Calculated properties

Crystal, Space group, Theory, Result
MnGaSi, Pnma, hybrid DFT (HSE06), mass per unit volume 7.071 g/cm^3; mean nearest-neighbour distance 2.432 Å; cell length a 6.092 Å; b-axis length 3.035 Å; unit-cell parameter c 7.762 Å; average nearest-neighbor distance at the 14-coordinate Ga site 2.681 Å
Zr3S4Te2, C2/m, r2SCAN+D3(BJ), mass per unit volume 4.571 g/cm^3; mean nearest-neighbour distance 2.610 Å; cell length a 14.96 Å; b-axis length 3.745 Å; unit-cell parameter c 8.918 Å; lattice angle β of the conventional cell 107.1 °
TiRuIr2, P4/mmm, DFT (r2SCAN), mass per unit volume 15.53 g/cm^3; mean nearest-neighbour distance 2.720 Å; cell length a 3.854 Å; unit-cell parameter c 3.838 Å; average nearest-neighbor distance at the 12-coordinate Ti site 2.722 Å
Ga6N2P3As, P3m1, DFT (r2SCAN), mass per unit volume 4.834 g/cm^3; mean nearest-neighbour distance 2.165 Å; cell length a 3.665 Å; unit-cell parameter c 18.14 Å; mean first-shell distance at the Ga site 2.234 Å
Ag4Cd2SiGeSe4Te4, C2, hybrid DFT (HSE06), mass per unit volume 5.622 g/cm^3; mean nearest-neighbour distance 2.529 Å; cell length a 8.898 Å; b-axis length 11.87 Å; unit-cell parameter c 8.859 Å; lattice angle β of the conventional cell 90.88 °
HfZrCuAuSn4, Pmm2, DFT (r2SCAN), mass per unit volume 10.11 g/cm^3; mean nearest-neighbour distance 2.863 Å; cell length a 4.168 Å; b-axis length 4.169 Å; unit-cell parameter c 9.504 Å; average nearest-neighbor distance at the 12-coordinate Au site 2.968 Å
AuAg, Pm-3m, DFT (r2SCAN), mass per unit volume 14.37 g/cm^3; mean nearest-neighbour distance 2.839 Å; cell length a 3.278 Å; minimum distance from Au to any other atom 2.839 Å
Rb2TiCl5, P4/mmm, DFT (r2SCAN), mass per unit volume 2.652 g/cm^3; mean nearest-neighbour distance 2.683 Å; cell length a 7.182 Å; unit-cell parameter c 4.807 Å; mean first-shell distance at the Cl site 2.412 Å
Y2CoAuO6, R-3, DFT (r2SCAN), mass per unit volume 7.432 g/cm^3; mean nearest-neighbour distance 2.001 Å; cell length a 5.659 Å; unit-cell parameter c 12.80 Å; average nearest-neighbor distance at the 6-coordinate Au site 2.197 Å
ZrMo3, Immm, DFT (r2SCAN), mass per unit volume 9.272 g/cm^3; mean nearest-neighbour distance 2.747 Å; cell length a 3.235 Å; b-axis length 4.581 Å; unit-cell parameter c 9.162 Å; average nearest-neighbor distance at the 14-coordinate Zr site 2.993 Å
Pd3Ge4, C2/m, DFT (r2SCAN), mass per unit volume 8.437 g/cm^3; mean nearest-neighbour distance 2.516 Å; cell length a 12.36 Å; b-axis length 3.732 Å; unit-cell parameter c 5.234 Å; lattice angle β of the conventional cell 96.27 °
Ba2PbBr3I3, P3, hybrid DFT (HSE06), mass per unit volume 5.611 g/cm^3; mean nearest-neighbour distance 3.282 Å; cell length a 8.613 Å; unit-cell parameter c 10.16 Å
LiAlSe2, R3m, DFT (r2SCAN), mass per unit volume 3.457 g/cm^3; mean nearest-neighbour distance 2.357 Å; cell length a 3.975 Å; unit-cell parameter c 20.20 Å; average nearest-neighbor distance at the 4-coordinate Li site 2.484 Å
Fe3Zn, Immm, DFT (PBEsol), mass per unit volume 8.354 g/cm^3; mean nearest-neighbour distance 2.425 Å; cell length a 2.910 Å; b-axis length 4.002 Å; unit-cell parameter c 7.951 Å; minimum distance from Fe to any other atom 2.409 Å
NiPd5, C2/m, DFT (r2SCAN), mass per unit volume 11.35 g/cm^3; mean nearest-neighbour distance 2.709 Å; cell length a 4.725 Å; b-axis length 8.213 Å; unit-cell parameter c 4.720 Å; lattice angle β of the conventional cell 109.3 °
BS, P6_3mc, r2SCAN+rVV10, mass per unit volume 3.034 g/cm^3; mean nearest-neighbour distance 1.901 Å; cell length a 3.439 Å; unit-cell parameter c 4.581 Å; minimum distance from B to any other atom 1.901 Å